DFT results

Zn$_3$MgO$_4$ (P3m1), -2% uniaxial strain along [0001] / GGA-PBEsol / energy relative to the unstrained structure: 1.924 meV per atom / applied uniaxial stress (σ > 0 for tension): -2.366 GPa
SnSi$_3$ (Fmm2), +5.4% shear strain between [100] and [001] / PET-MAD-S 1.6 (machine-learned potential) / energy relative to the unstrained structure: 8.038 meV per atom / σ$_{shear}$: 1.902 GPa
WC-type MoP, -2.4% uniaxial strain along [0001], other dimensions held / SevenNet-0 (machine-learned potential) / energy relative to the unstrained structure: 12.30 meV per atom / applied uniaxial stress (σ > 0 for tension): -11.53 GPa
Janus SnSSe (P3m1), +1% biaxial strain in the (0001) plane, other dimensions held / PBE+D3(BJ) / energy relative to the unstrained structure: 2.114 meV per atom / avg. in-plane stress (+ = tension): 1.382 GPa